Relaxed structures from a DFT study of PH3 adsorbed on bare tetragonal W2N(001), of the β-Mo2N type

They can include metastable forms and reference structures, such as a clean host or a free molecule. Learned potentials proposed many of the starting structures, and made any amorphous part.

A slab (H3N32PW64), relaxed in r2SCAN+rVV10 with the first 48 atoms held:
100
Lattice="12.1025 0 0 0 12.1025 0 0 0 23" pbc="T T F"
W 3.026 0 5
W 9.077 0 5
W 0 3.026 5
W 6.051 3.026 5
W 3.026 6.051 5
W 9.077 6.051 5
W 0 9.077 5
W 6.051 9.077 5
N 4.538 1.513 5.143
N 10.59 1.513 5.143
N 1.513 4.538 5.143
N 7.564 4.538 5.143
N 4.538 7.564 5.143
N 10.59 7.564 5.143
N 1.513 10.59 5.143
N 7.564 10.59 5.143
W 0 0 5.286
W 6.051 0 5.286
W 3.026 3.026 5.286
W 9.077 3.026 5.286
W 0 6.051 5.286
W 6.051 6.051 5.286
W 3.026 9.077 5.286
W 9.077 9.077 5.286
W 1.513 1.513 6.96
W 7.564 1.513 6.96
W 4.538 4.538 6.96
W 10.59 4.538 6.96
W 1.513 7.564 6.96
W 7.564 7.564 6.96
W 4.538 10.59 6.96
W 10.59 10.59 6.96
N 3.026 0 7.103
N 9.077 0 7.103
N 0 3.026 7.103
N 6.051 3.026 7.103
N 3.026 6.051 7.103
N 9.077 6.051 7.103
N 0 9.077 7.103
N 6.051 9.077 7.103
W 4.538 1.513 7.246
W 10.59 1.513 7.246
W 1.513 4.538 7.246
W 7.564 4.538 7.246
W 4.538 7.564 7.246
W 10.59 7.564 7.246
W 1.513 10.59 7.246
W 7.564 10.59 7.246
W 6.057 0.012 9.011
W 0.005 0.014 9.083
N 1.488 1.52 9.063
N 7.555 1.506 9.062
W 2.99 3.022 9.147
N 4.532 4.53 9.076
N 10.574 4.537 9.078
W 12.094 6.045 9.131
W 6.053 6.055 9.14
N 1.527 7.571 9.078
N 7.571 7.565 9.074
W 9.084 9.084 9.149
N 4.559 10.607 9.101
N 10.605 10.593 9.066
W 9.06 3.018 9.151
W 3.06 9.087 9.171
W 3.042 0.013 9.282
W 6.092 3.066 9.328
W 12.099 3.055 9.339
W 3.024 6.043 9.335
W 9.077 6.054 9.348
W 6.051 9.047 9.347
W 12.067 9.034 9.327
W 9.081 12.1 9.331
W 7.537 10.631 10.948
W 4.619 1.474 11.04
W 10.616 1.488 10.969
W 1.499 4.568 10.984
W 7.553 4.551 10.973
W 4.555 7.51 10.976
W 10.6 7.558 10.969
W 1.441 10.617 11.049
N 6.126 0.005 11.111
W 1.685 1.516 11.101
W 7.696 1.599 11.071
W 4.556 4.543 11.073
W 10.611 4.527 11.079
W 1.485 7.519 11.074
W 7.558 7.574 11.074
W 10.485 10.523 11.067
N 12.027 0.022 11.222
W 4.336 10.468 11.176
N 3.027 3.129 11.342
N 9.123 3.09 11.406
N 6.074 6.039 11.393
N 12.069 6.052 11.389
N 2.967 8.922 11.372
N 9.043 9.032 11.398
P 3.013 0.029 12.467
H 4.865 1.599 12.744
H 5.08 10.11 12.727
H 1.198 10.475 12.75

A slab (H3N32PW64), relaxed in rev-vdW-DF2 with the first 48 atoms held:
100
Lattice="12.1522 0 0 0 12.1522 0 0 0 23.0943" pbc="T T F"
W 3.038 0 5.02
W 9.114 0 5.02
W 0 3.038 5.02
W 6.076 3.038 5.02
W 3.038 6.076 5.02
W 9.114 6.076 5.02
W 0 9.114 5.02
W 6.076 9.114 5.02
N 4.557 1.519 5.164
N 10.633 1.519 5.164
N 1.519 4.557 5.164
N 7.595 4.557 5.164
N 4.557 7.595 5.164
N 10.633 7.595 5.164
N 1.519 10.633 5.164
N 7.595 10.633 5.164
W 0 0 5.308
W 6.076 0 5.308
W 3.038 3.038 5.308
W 9.114 3.038 5.308
W 0 6.076 5.308
W 6.076 6.076 5.308
W 3.038 9.114 5.308
W 9.114 9.114 5.308
W 1.519 1.519 6.989
W 7.595 1.519 6.989
W 4.557 4.557 6.989
W 10.633 4.557 6.989
W 1.519 7.595 6.989
W 7.595 7.595 6.989
W 4.557 10.633 6.989
W 10.633 10.633 6.989
N 3.038 0 7.132
N 9.114 0 7.132
N 0 3.038 7.132
N 6.076 3.038 7.132
N 3.038 6.076 7.132
N 9.114 6.076 7.132
N 0 9.114 7.132
N 6.076 9.114 7.132
W 4.557 1.519 7.276
W 10.633 1.519 7.276
W 1.519 4.557 7.276
W 7.595 4.557 7.276
W 4.557 7.595 7.276
W 10.633 7.595 7.276
W 1.519 10.633 7.276
W 7.595 10.633 7.276
N 1.522 1.517 9.122
N 7.587 1.51 9.122
N 4.557 4.557 9.118
N 10.635 4.559 9.124
N 1.528 7.604 9.119
N 7.593 7.598 9.121
N 4.556 10.632 9.07
N 10.633 10.633 9.118
W 3.04 3.033 9.182
W 9.109 3.033 9.187
W 0.009 6.085 9.19
W 6.074 6.081 9.184
W 3.054 9.13 9.162
W 9.109 9.116 9.182
W 6.054 12.13 9.182
W 0.005 12.15 9.183
W 9.114 0.001 9.386
W 6.076 3.038 9.386
W 12.151 3.038 9.387
W 3.038 6.076 9.386
W 9.114 6.075 9.387
W 0 9.114 9.386
W 6.071 9.12 9.399
W 3.044 12.148 9.399
W 4.566 1.536 11.047
W 10.636 1.52 11.042
W 1.522 4.55 11.042
W 7.596 4.56 11.042
W 4.547 7.593 11.048
W 10.626 7.598 11.042
W 1.518 10.624 11.047
W 7.613 10.642 11.046
W 1.519 1.51 11.137
W 7.629 1.553 11.139
W 4.559 4.563 11.135
W 10.632 4.556 11.139
W 1.474 7.551 11.139
W 7.586 7.595 11.137
W 10.639 10.635 11.135
W 4.564 10.641 11.204
N 3.01 9.086 11.315
N 6.106 0.029 11.351
N 12.15 0 11.394
N 3.038 3.039 11.391
N 9.128 3.052 11.413
N 6.077 6.074 11.394
N 12.133 6.056 11.417
N 9.116 9.113 11.39
P 4.488 10.56 13.682
H 3.556 9.627 14.214
H 5.625 10.186 14.459
H 4.12 11.696 14.46

A slab (H3N32PW64), relaxed in vdW-DF2 with the first 48 atoms held:
100
Lattice="12.4571 0 0 0 12.4571 0 0 0 23.6739" pbc="T T F"
W 3.115 0 5.146
W 9.343 0 5.146
W 0 3.115 5.146
W 6.228 3.115 5.146
W 3.115 6.228 5.146
W 9.343 6.228 5.146
W 0 9.343 5.146
W 6.228 9.343 5.146
N 4.671 1.557 5.294
N 10.9 1.557 5.294
N 1.557 4.671 5.294
N 7.786 4.671 5.294
N 4.671 7.786 5.294
N 10.9 7.786 5.294
N 1.557 10.9 5.294
N 7.786 10.9 5.294
W 0 0 5.441
W 6.228 0 5.441
W 3.115 3.115 5.441
W 9.343 3.115 5.441
W 0 6.228 5.441
W 6.228 6.228 5.441
W 3.115 9.343 5.441
W 9.343 9.343 5.441
W 1.557 1.557 7.164
W 7.786 1.557 7.164
W 4.671 4.671 7.164
W 10.9 4.671 7.164
W 1.557 7.786 7.164
W 7.786 7.786 7.164
W 4.671 10.9 7.164
W 10.9 10.9 7.164
N 3.115 0 7.311
N 9.343 0 7.311
N 0 3.115 7.311
N 6.228 3.115 7.311
N 3.115 6.228 7.311
N 9.343 6.228 7.311
N 0 9.343 7.311
N 6.228 9.343 7.311
W 4.671 1.557 7.458
W 10.9 1.557 7.458
W 1.557 4.671 7.458
W 7.786 4.671 7.458
W 4.671 7.786 7.458
W 10.9 7.786 7.458
W 1.557 10.9 7.458
W 7.786 10.9 7.458
W 3.111 3.103 9.345
W 3.108 9.336 9.28
W 9.332 9.34 9.345
N 4.656 10.884 9.338
W 0.002 0.003 9.416
N 7.777 1.549 9.366
N 1.562 1.551 9.362
W 9.348 3.119 9.369
N 4.659 4.66 9.359
N 10.901 4.672 9.362
W 0.008 6.237 9.421
W 6.232 6.23 9.416
N 1.568 7.797 9.361
N 7.78 7.79 9.362
N 10.889 10.888 9.359
W 6.207 12.435 9.446
W 3.147 0.011 9.693
W 9.359 0.011 9.672
W 0.007 3.121 9.678
W 6.24 3.131 9.672
W 3.112 6.225 9.677
W 9.349 6.236 9.677
W 12.453 9.341 9.677
W 6.239 9.376 9.693
W 4.619 1.649 11.336
W 10.846 1.616 11.331
W 1.624 4.608 11.333
W 7.845 4.617 11.331
W 4.598 7.855 11.313
W 10.837 7.853 11.333
W 1.627 10.826 11.313
W 7.878 10.848 11.336
W 1.486 1.47 11.44
W 7.773 1.544 11.436
W 10.961 4.733 11.439
W 4.774 4.792 11.439
W 1.433 7.662 11.445
W 7.699 7.716 11.44
W 11.02 11.002 11.438
N 3.112 9.34 11.489
W 4.806 11.036 11.515
N 3.125 3.131 11.585
N 9.36 9.353 11.585
N 6.31 0.081 11.723
N 9.363 3.135 11.651
N 0.015 0.019 11.752
N 6.248 6.245 11.752
N 12.427 6.198 11.755
P 4.668 10.898 14.053
H 3.756 9.944 14.558
H 5.801 10.545 14.832
H 4.262 12.013 14.832

A slab (H3N32PW64), relaxed in RPBE with the first 48 atoms held:
100
Lattice="12.2417 0 0 0 12.2417 0 0 0 23.2645" pbc="T T F"
W 3.061 0 5.057
W 9.181 0 5.057
W 0 3.061 5.057
W 6.121 3.061 5.057
W 3.061 6.121 5.057
W 9.181 6.121 5.057
W 0 9.181 5.057
W 6.121 9.181 5.057
N 4.59 1.53 5.202
N 10.712 1.53 5.202
N 1.53 4.59 5.202
N 7.651 4.59 5.202
N 4.59 7.651 5.202
N 10.712 7.651 5.202
N 1.53 10.712 5.202
N 7.651 10.712 5.202
W 0 0 5.347
W 6.121 0 5.347
W 3.061 3.061 5.347
W 9.181 3.061 5.347
W 0 6.121 5.347
W 6.121 6.121 5.347
W 3.061 9.181 5.347
W 9.181 9.181 5.347
W 1.53 1.53 7.04
W 7.651 1.53 7.04
W 4.59 4.59 7.04
W 10.712 4.59 7.04
W 1.53 7.651 7.04
W 7.651 7.651 7.04
W 4.59 10.712 7.04
W 10.712 10.712 7.04
N 3.061 0 7.185
N 9.181 0 7.185
N 0 3.061 7.185
N 6.121 3.061 7.185
N 3.061 6.121 7.185
N 9.181 6.121 7.185
N 0 9.181 7.185
N 6.121 9.181 7.185
W 4.59 1.53 7.329
W 10.712 1.53 7.329
W 1.53 4.59 7.329
W 7.651 4.59 7.329
W 4.59 7.651 7.329
W 10.712 7.651 7.329
W 1.53 10.712 7.329
W 7.651 10.712 7.329
N 4.59 10.711 9.145
N 1.534 1.527 9.19
N 7.643 1.522 9.189
N 4.591 4.59 9.187
N 10.713 4.592 9.195
N 1.539 7.66 9.187
N 7.648 7.655 9.19
W 3.079 9.2 9.245
N 10.711 10.712 9.187
W 3.063 3.055 9.263
W 9.177 3.056 9.265
W 0.007 6.128 9.267
W 6.118 6.126 9.264
W 9.176 9.184 9.262
W 0.005 12.239 9.264
W 6.096 12.216 9.265
W 9.183 0.002 9.458
W -0.001 3.06 9.461
W 6.123 3.062 9.458
W 3.058 6.12 9.458
W 9.181 6.12 9.461
W -0.001 9.18 9.457
W 6.116 9.187 9.476
W 3.066 12.237 9.477
W 4.599 1.55 11.123
W 10.714 1.532 11.118
W 1.536 4.581 11.118
W 7.653 4.594 11.118
W 4.577 7.651 11.124
W 10.702 7.657 11.117
W 1.531 10.699 11.125
W 7.671 10.721 11.122
W 1.528 1.518 11.213
W 7.69 1.57 11.214
W 4.595 4.598 11.212
W 10.712 4.591 11.217
W 1.477 7.599 11.213
W 7.638 7.65 11.213
W 10.72 10.715 11.212
W 4.602 10.721 11.298
N 3.027 9.148 11.419
N 6.159 0.038 11.455
N 12.24 0.001 11.505
N 3.059 3.061 11.499
N 9.197 3.077 11.521
N 6.121 6.119 11.504
N 12.22 6.099 11.525
N 9.182 9.18 11.499
P 4.537 10.655 13.798
H 3.616 9.73 14.363
H 5.677 10.295 14.58
H 4.175 11.793 14.581

A slab (H3N32PW64), relaxed in rev-vdW-DF2 with the first 48 atoms held:
100
Lattice="12.1522 0 0 0 12.1522 0 0 0 23.0943" pbc="T T F"
W 3.038 0 5.02
W 9.114 0 5.02
W 0 3.038 5.02
W 6.076 3.038 5.02
W 3.038 6.076 5.02
W 9.114 6.076 5.02
W 0 9.114 5.02
W 6.076 9.114 5.02
N 4.557 1.519 5.164
N 10.633 1.519 5.164
N 1.519 4.557 5.164
N 7.595 4.557 5.164
N 4.557 7.595 5.164
N 10.633 7.595 5.164
N 1.519 10.633 5.164
N 7.595 10.633 5.164
W 0 0 5.308
W 6.076 0 5.308
W 3.038 3.038 5.308
W 9.114 3.038 5.308
W 0 6.076 5.308
W 6.076 6.076 5.308
W 3.038 9.114 5.308
W 9.114 9.114 5.308
W 1.519 1.519 6.989
W 7.595 1.519 6.989
W 4.557 4.557 6.989
W 10.633 4.557 6.989
W 1.519 7.595 6.989
W 7.595 7.595 6.989
W 4.557 10.633 6.989
W 10.633 10.633 6.989
N 3.038 0 7.132
N 9.114 0 7.132
N 0 3.038 7.132
N 6.076 3.038 7.132
N 3.038 6.076 7.132
N 9.114 6.076 7.132
N 0 9.114 7.132
N 6.076 9.114 7.132
W 4.557 1.519 7.276
W 10.633 1.519 7.276
W 1.519 4.557 7.276
W 7.595 4.557 7.276
W 4.557 7.595 7.276
W 10.633 7.595 7.276
W 1.519 10.633 7.276
W 7.595 10.633 7.276
W 6.08 0.001 9.082
N 1.5 1.531 9.105
N 7.589 1.513 9.108
N 4.553 4.548 9.117
N 10.62 4.558 9.119
N 1.531 7.601 9.122
N 7.598 7.593 9.119
N 4.571 10.644 9.122
N 10.646 10.636 9.112
W 0.004 0.022 9.153
W 3.005 3.037 9.182
W 9.099 3.032 9.188
W 6.074 6.077 9.181
W 12.145 6.073 9.173
W 3.073 9.128 9.208
W 9.117 9.12 9.187
W 3.048 0.005 9.311
W 6.113 3.072 9.37
W 12.142 3.06 9.383
W 3.039 6.071 9.38
W 9.114 6.079 9.391
W 6.08 9.088 9.389
W 12.121 9.077 9.371
W 9.116 12.148 9.379
W 10.649 1.505 11.038
W 1.509 4.579 11.045
W 7.586 4.568 11.036
W 4.568 7.548 11.043
W 10.642 7.592 11.032
W 7.574 10.665 11.019
W 4.609 1.487 11.09
W 7.704 1.592 11.128
W 10.648 4.543 11.133
W 4.575 4.565 11.126
W 1.492 7.549 11.13
W 7.594 7.608 11.131
W 1.47 10.647 11.107
W 10.553 10.583 11.124
W 1.659 1.475 11.154
W 4.391 10.552 11.224
N 6.138 12.149 11.191
N 12.077 0.021 11.306
N 3.024 3.122 11.366
N 9.145 3.089 11.442
N 6.098 6.067 11.426
N 12.119 6.074 11.424
N 2.998 8.982 11.397
N 9.093 9.083 11.433
P 3.022 0.026 12.559
H 4.833 1.621 12.81
H 5.071 10.184 12.813
H 1.248 10.493 12.823

A slab (H3N32PW64), relaxed in vdW-DF2 with the first 48 atoms held:
100
Lattice="12.4571 0 0 0 12.4571 0 0 0 23.6739" pbc="T T F"
W 3.115 0 5.146
W 9.343 0 5.146
W 0 3.115 5.146
W 6.228 3.115 5.146
W 3.115 6.228 5.146
W 9.343 6.228 5.146
W 0 9.343 5.146
W 6.228 9.343 5.146
N 4.671 1.557 5.294
N 10.9 1.557 5.294
N 1.557 4.671 5.294
N 7.786 4.671 5.294
N 4.671 7.786 5.294
N 10.9 7.786 5.294
N 1.557 10.9 5.294
N 7.786 10.9 5.294
W 0 0 5.441
W 6.228 0 5.441
W 3.115 3.115 5.441
W 9.343 3.115 5.441
W 0 6.228 5.441
W 6.228 6.228 5.441
W 3.115 9.343 5.441
W 9.343 9.343 5.441
W 1.557 1.557 7.164
W 7.786 1.557 7.164
W 4.671 4.671 7.164
W 10.9 4.671 7.164
W 1.557 7.786 7.164
W 7.786 7.786 7.164
W 4.671 10.9 7.164
W 10.9 10.9 7.164
N 3.115 0 7.311
N 9.343 0 7.311
N 0 3.115 7.311
N 6.228 3.115 7.311
N 3.115 6.228 7.311
N 9.343 6.228 7.311
N 0 9.343 7.311
N 6.228 9.343 7.311
W 4.671 1.557 7.458
W 10.9 1.557 7.458
W 1.557 4.671 7.458
W 7.786 4.671 7.458
W 4.671 7.786 7.458
W 10.9 7.786 7.458
W 1.557 10.9 7.458
W 7.786 10.9 7.458
W 6.245 0.018 9.224
W 0 0.004 9.265
N 7.769 1.547 9.351
N 1.516 1.565 9.363
W 3.09 3.12 9.421
W 9.329 3.122 9.405
N 4.669 4.663 9.361
N 10.88 4.677 9.357
W 6.235 6.243 9.382
W 12.441 6.214 9.367
N 1.562 7.788 9.357
N 7.79 7.797 9.358
W 3.134 9.322 9.438
W 9.344 9.346 9.409
N 4.693 10.922 9.424
N 10.923 10.912 9.357
W 3.147 0.02 9.585
W 9.351 0.001 9.658
W 0.008 3.148 9.667
W 6.293 3.176 9.663
W 3.114 6.221 9.654
W 9.333 6.227 9.682
W 6.202 9.314 9.687
W 12.392 9.283 9.659
W 10.976 1.489 11.302
W 1.508 4.729 11.336
W 7.747 4.707 11.337
W 4.716 7.702 11.33
W 10.937 7.751 11.329
W 7.732 10.985 11.286
N 6.333 0.031 11.401
W 4.825 1.474 11.394
W 8.005 1.709 11.428
W 10.911 4.625 11.432
W 4.671 4.67 11.425
W 1.537 7.752 11.42
W 7.783 7.822 11.432
W 10.694 10.738 11.429
W 1.435 10.976 11.376
N 12.381 0.008 11.457
W 1.853 1.638 11.451
W 4.364 10.731 11.543
N 3.139 3.277 11.707
N 6.254 6.212 11.714
N 12.415 6.229 11.702
N 3.038 9.144 11.727
N 9.423 3.205 11.775
N 9.262 9.254 11.777
P 3.089 0.055 12.879
H 5.121 1.635 13.109
H 5.126 10.435 13.114
H 1.135 10.813 13.089

A slab (H3N32PW64), relaxed in RPBE with the first 48 atoms held:
100
Lattice="12.2417 0 0 0 12.2417 0 0 0 23.2645" pbc="T T F"
W 3.061 0 5.057
W 9.181 0 5.057
W 0 3.061 5.057
W 6.121 3.061 5.057
W 3.061 6.121 5.057
W 9.181 6.121 5.057
W 0 9.181 5.057
W 6.121 9.181 5.057
N 4.59 1.53 5.202
N 10.712 1.53 5.202
N 1.53 4.59 5.202
N 7.651 4.59 5.202
N 4.59 7.651 5.202
N 10.712 7.651 5.202
N 1.53 10.712 5.202
N 7.651 10.712 5.202
W 0 0 5.347
W 6.121 0 5.347
W 3.061 3.061 5.347
W 9.181 3.061 5.347
W 0 6.121 5.347
W 6.121 6.121 5.347
W 3.061 9.181 5.347
W 9.181 9.181 5.347
W 1.53 1.53 7.04
W 7.651 1.53 7.04
W 4.59 4.59 7.04
W 10.712 4.59 7.04
W 1.53 7.651 7.04
W 7.651 7.651 7.04
W 4.59 10.712 7.04
W 10.712 10.712 7.04
N 3.061 0 7.185
N 9.181 0 7.185
N 0 3.061 7.185
N 6.121 3.061 7.185
N 3.061 6.121 7.185
N 9.181 6.121 7.185
N 0 9.181 7.185
N 6.121 9.181 7.185
W 4.59 1.53 7.329
W 10.712 1.53 7.329
W 1.53 4.59 7.329
W 7.651 4.59 7.329
W 4.59 7.651 7.329
W 10.712 7.651 7.329
W 1.53 10.712 7.329
W 7.651 10.712 7.329
W 0.004 0.021 9.224
W 6.129 0.008 9.15
N 1.51 1.541 9.176
N 7.646 1.526 9.173
N 4.587 4.583 9.185
N 10.697 4.592 9.188
W 12.23 6.116 9.247
N 1.54 7.655 9.19
N 7.654 7.651 9.186
N 4.604 10.723 9.205
N 10.724 10.713 9.177
W 3.027 3.059 9.264
W 9.166 3.059 9.261
W 6.121 6.123 9.257
W 3.091 9.191 9.288
W 9.185 9.184 9.261
W 3.079 0.005 9.386
W 9.188 0 9.447
W 6.16 3.097 9.443
W 3.058 6.111 9.45
W 12.208 9.142 9.443
W 12.235 3.085 9.455
W 9.181 6.125 9.464
W 6.122 9.156 9.465
W 10.737 1.508 11.11
W 1.513 4.62 11.119
W 7.636 4.608 11.11
W 4.612 7.592 11.114
W 10.725 7.644 11.106
W 7.626 10.756 11.087
W 1.705 1.508 11.232
W 4.662 1.481 11.183
W 7.78 1.619 11.2
W 4.603 4.59 11.202
W 10.728 4.576 11.209
W 1.508 7.606 11.204
W 7.651 7.67 11.206
W 10.615 10.649 11.196
W 1.461 10.745 11.194
N 6.203 0.004 11.28
W 4.383 10.596 11.317
N 12.156 0.025 11.396
N 9.22 3.121 11.547
N 3.049 3.161 11.48
N 6.144 6.108 11.533
N 12.208 6.122 11.531
N 3.009 9.027 11.509
N 9.156 9.144 11.538
P 3.045 0.027 12.649
H 4.888 1.607 12.903
H 5.048 10.251 12.915
H 1.231 10.598 12.909
